Calculated properties

| formula | space group | case | method | result |
|---|---|---|---|---|
| Gd3K3P4S16 | No. 15 | 155Gd Mössbauer spectrum | r²SCAN+rVV10 | mean isomer shift against a source in SmPd3 0.59 mm/s |
| MnSrF5 | No. 15 | - | HSE | calculated least direct gap 4.13 eV |
| InNiSb | No. 216 | - | r²SCAN | states at the Fermi level per eV per atom of its element (Ni 3d) 0.43; states at the Fermi level per eV per atom of its element (In 5s) 0.14; states at the Fermi level per eV per atom of its element (In 5p) 0.11; states at the Fermi level per eV per atom of its element (Sb 5s) 0.059; states at the Fermi level per eV per atom of its element (Sb 5p) 0.23 |
| CsInO2 | I-42d | - | r²SCAN | field gradient Vzz (Cs) 5.77 ×10²¹ V/m²; field gradient's asymmetry (Cs) 0.00; quadrupole coupling size (Cs) 0.479 MHz; highest NQR line (Cs) 0.103 MHz; field gradient Vzz (In) 5.71 ×10²¹ V/m²; field gradient's asymmetry (In) 0.00 |
| NbV3Ru6 | P21/m | - | r²SCAN | mean Bader charge (Nb) 1.24 e; mean Bader charge (V) 1.16 e; mean Bader charge (Ru) -0.78 e |
| ZnAu2F8 | P21/c | - | r²SCAN | elastic constant (C44) 16.9 GPa; elastic constant (C55) 31.5 GPa; elastic constant (C66) 8.3 GPa; elastic constant (C15) -1.2 GPa; elastic constant (C25) -1.5 GPa; elastic constant (C35) 7.8 GPa |
| SrCo2P2N | I4/mmm | - | r²SCAN | magnetisation 0.081 T; spin polarisation at Fermi level 43 % |
| UCrOSe2 | No. 12 | - | r²SCAN | sizes of spin moments (with spin-orbit coupling, U) 2.06 μB; net spin moment (with spin-orbit coupling) 5.89 μB per formula unit |
| C7H11NO8Sr | P-1 | - | r²SCAN+rVV10 shifted to the HSE06 gap | refractive index at long wavelengths 1.69; electronic permittivity 2.85; refractive index at 589 nm 1.72; birefringence at long wavelengths 0.295; birefringence at 589 nm 0.325; Abbe number 30 |
| Zr4C3P | P63/mmc | - | r²SCAN | resistivity times mean free path along worst axis 130 ×10⁻¹⁶ Ω m² |
| V12MnGa3 | Pmmm | - | r²SCAN | calculated band gap 0.00 eV |
| CuNb | No. 63 | - | r²SCAN | elastic constant (C44) 73.5 GPa; elastic constant (C55) 60.6 GPa; elastic constant (C66) 16.5 GPa |
| BiGaNi2Hf2 | No. 122 | - | r²SCAN shifted to the HSE06 gap + spin-orbit coupling | refractive index at long wavelengths 4.56; electronic permittivity 20.8; refractive index at 589 nm 4.62; birefringence at long wavelengths 0.017; birefringence at 589 nm 0.354; onset of direct absorption at 1 per μm 0.93 eV |
| VP2O7 | P-1 | - | r²SCAN+U | electron density of states mass 15 m_e; effective density of conduction states at 300 K 1.4e+21 per cm³; distance to the next conduction band of its spin 0.01 eV; hole mass 7.9 m_e; hole density of states mass 8.7 m_e; effective density of valence states at 300 K 6.5e+20 per cm³ |
| Al2CuNi2 | No. 15 | - | r²SCAN | mean Bader basin volume (Ni) 16.1 Å³; mean Bader basin volume (Cu) 14.2 Å³; mean Bader basin volume (Al) 6.4 Å³ |
| Cs4Bi2CuCl12 | C2/m | - | r²SCAN+U+rVV10 | nearest neighbours (Cu–Cl) 2.32 Å; nearest neighbours (Bi–Cl) 2.55 Å; nearest neighbours (Cs–Cl) 3.64 Å |